crystal	system	functional	remark	result
amorphous indium-gallium oxide (1:2 In:Ga)	O atom (neighbours Ga at 1.85 Å (which has 4 O), Ga at 1.90 Å (3 O), Ga at 1.93 Å (4 O); 2.2 Å from the defect) at an O vacancy (charge 0; the missing O was bonded to 4 Ga; nearest metals Ga at 1.8 Å, Ga at 2.1 Å, Ga at 2.3 Å, Ga at 2.3 Å and Ga at 3.2 Å), broadened by 1 eV, energy scale aligned to the experimental peak of ZnO	LAK with a full core hole on r2SCAN geometries	not checked against measurements; a learned potential made the glass	cross section at the 1st of 2 maxima in the O K-edge NEXAFS spectrum 1.17 Mb; O K-edge XANES peak height (absolute cross section, 2nd of 2 peaks) 0.59 Mb
amorphous gallium-zinc oxide (1:1 Ga:Zn)	O atom (neighbours Ga at 1.85 Å (which has 4 O), Zn at 2.03 Å (4 O), Zn at 2.04 Å (4 O), Zn at 2.07 Å (5 O)), no defects, quench #8, broadening = 1 eV, energy calibrated to expt. ZnO peak	r2SCAN with a full core hole	not checked against measurements; a learned potential made the glass	cross section at the 1st of 2 maxima in the O K-edge NEXAFS spectrum 1.26 Mb; O K-edge XANES peak height (absolute cross section, 2nd of 2 peaks) 0.53 Mb
amorphous InGaZnO_x (In/Ga/Zn molar ratio 3/2/1)	O atom (neighbours Ga at 1.85 Å (which has 4 O), Ga at 1.88 Å (4 O), In at 2.20 Å (5 O)), no defects, quench #6, broadening = 1 eV, energy calibrated to expt. ZnO peak	r2SCAN with a full core hole	not checked against measurements; a learned potential made the glass	cross section at the 1st of 2 maxima in the O K-edge NEXAFS spectrum 1.12 Mb; O K-edge XANES peak height (absolute cross section, 2nd of 2 peaks) 0.42 Mb
amorphous indium-gallium oxide (1:1 In:Ga)	O atom (neighbours Ga at 1.94 Å (which has 5 O), Ga at 2.09 Å (6 O), In at 2.22 Å (5 O), In at 2.24 Å (6 O)), no defects, quench #5, broadening = 1 eV, energy calibrated to expt. ZnO peak	LAK with a full core hole on r2SCAN geometries	not checked against measurements; a learned potential made the glass	height of the only peak in the O K-edge absorption cross-section 1.13 Mb
amorphous InGaZnO_x (In/Ga/Zn molar ratio 1/3/6)	O atom (neighbours Ga at 1.85 Å (which has 5 O), Zn at 1.93 Å (4 O), Ga at 1.96 Å (5 O)), no defects, quench #5, broadening = 1 eV, energy calibrated to expt. ZnO peak	LAK with a full core hole on r2SCAN geometries	not checked against measurements; a learned potential made the glass	cross section at the 1st of 4 maxima in the O K-edge NEXAFS spectrum 0.78 Mb; O K-edge XANES peak height (absolute cross section, 2nd of 4 peaks) 0.81 Mb; O K-edge XAS peak height (absolute cross section, 3rd of 4 peaks) 0.82 Mb; oxygen K-edge X-ray absorption cross section at peak 4 of 4 0.36 Mb
amorphous indium-gallium oxide (2:1 In:Ga)	O atom (of a hydroxyl; neighbours Ga at 1.98 Å (which has 5 O), Ga at 2.10 Å (5 O), In at 2.14 Å (6 O); H at 1.005 Å; 1.01 Å from the defect) at interstitial H (charge +1; as a hydroxyl; nearest metals Ga at 2.5 Å, Ga at 2.6 Å, In at 2.7 Å, In at 2.8 Å and In at 2.9 Å), broadened by 1 eV, energy scale aligned to the experimental peak of ZnO	r2SCAN with a full core hole	not checked against measurements; a learned potential made the glass	cross section at the 1st of 3 maxima in the O K-edge NEXAFS spectrum 0.87 Mb; O K-edge XANES peak height (absolute cross section, 2nd of 3 peaks) 1.14 Mb; O K-edge XAS peak height (absolute cross section, 3rd of 3 peaks) 1.07 Mb
amorphous InGaZnO_x (In/Ga/Zn molar ratio 10/1/1)	O atom (neighbours In at 2.11 Å (which has 5 O), In at 2.15 Å (6 O), In at 2.23 Å (4 O), In at 2.38 Å (6 O); 1.89 Å from the defect) at an O vacancy (charge 0; the missing O was bonded to 3 In; nearest metals In at 2.1 Å, In at 2.2 Å, In at 2.8 Å, In at 3.6 Å and In at 3.6 Å), broadened by 1 eV, energy scale aligned to the experimental peak of ZnO	LAK with a full core hole on r2SCAN geometries	not checked against measurements; a learned potential made the glass; it may ionize in a larger cell; includes a lasting rearrangement of the glass	cross section at the 1st of 2 maxima in the O K-edge NEXAFS spectrum 0.90 Mb; O K-edge XANES peak height (absolute cross section, 2nd of 2 peaks) 0.76 Mb
amorphous gallium-zinc oxide (2:1 Ga:Zn)	O atom (neighbours Ga at 1.86 Å (which has 4 O), Zn at 2.00 Å (4 O), Zn at 2.01 Å (4 O), Zn at 2.15 Å (4 O)), 1 eV broadening applied, energies calibrated with the experimental ZnO peak, for defect-free quenched realization 8 after reorganising to a lower-energy structure	LAK with a full core hole on r2SCAN geometries	not checked against measurements; a learned potential made the glass	height of the only peak in the O K-edge absorption cross-section 1.32 Mb
amorphous InGaZnO_x (In/Ga/Zn molar ratio 1/1/4)	O atom (neighbours Ga at 1.81 Å (which has 4 O), Zn at 1.86 Å (4 O), Zn at 1.93 Å (4 O)), no defects, quench #6, broadening = 1 eV, energy calibrated to expt. ZnO peak	r2SCAN with a full core hole	not checked against measurements; a learned potential made the glass	cross section at the 1st of 4 maxima in the O K-edge NEXAFS spectrum 0.94 Mb; O K-edge XANES peak height (absolute cross section, 2nd of 4 peaks) 0.97 Mb; O K-edge XAS peak height (absolute cross section, 3rd of 4 peaks) 0.49 Mb; oxygen K-edge X-ray absorption cross section at peak 4 of 4 0.50 Mb
amorphous In-Zn oxide (In:Zn = 2:1)	O atom (neighbours Zn at 2.05 Å (which has 5 O), In at 2.09 Å (6 O), Zn at 2.10 Å (5 O), In at 2.13 Å (6 O)), defect-free, quenched sample 1, 1 eV broadening, energy scale calibrated to ZnO's measured peak	LAK with a full core hole on r2SCAN geometries	not checked against measurements; a learned potential made the glass	cross section at the 1st of 3 maxima in the O K-edge NEXAFS spectrum 0.99 Mb; O K-edge XANES peak height (absolute cross section, 2nd of 3 peaks) 0.80 Mb; O K-edge XAS peak height (absolute cross section, 3rd of 3 peaks) 0.66 Mb
amorphous InGaZnO_x (In/Ga/Zn molar ratio 1/4/1)	O atom (neighbours Ga at 1.87 Å (which has 4 O), Ga at 1.89 Å (5 O), Ga at 2.14 Å (6 O)), no defects, quench #6, broadening = 1 eV, energy calibrated to expt. ZnO peak	r2SCAN with a full core hole	not checked against measurements; a learned potential made the glass	cross section at the 1st of 4 maxima in the O K-edge NEXAFS spectrum 1.09 Mb; O K-edge XANES peak height (absolute cross section, 2nd of 4 peaks) 0.70 Mb; O K-edge XAS peak height (absolute cross section, 3rd of 4 peaks) 0.71 Mb; oxygen K-edge X-ray absorption cross section at peak 4 of 4 0.40 Mb
amorphous InGaZnO4 (cooled at 270 K/ps)	O atom (of a hydroxyl; neighbours In at 2.12 Å (which has 5 O), Zn at 2.17 Å (5 O), In at 2.37 Å (6 O); H at 0.973 Å; 0.97 Å from the defect) at interstitial H (charge +1; as a hydroxyl; nearest metals Ga at 2.6 Å, Zn at 2.7 Å, In at 2.7 Å, In at 3.0 Å and In at 3.0 Å), 1 eV broadening, energy scale calibrated to ZnO's measured peak	LAK with a full core hole on r2SCAN geometries	not checked against measurements; a learned potential made the glass; includes a lasting rearrangement of the glass	cross section at the 1st of 3 maxima in the O K-edge NEXAFS spectrum 1.37 Mb; O K-edge XANES peak height (absolute cross section, 2nd of 3 peaks) 0.51 Mb; O K-edge XAS peak height (absolute cross section, 3rd of 3 peaks) 0.54 Mb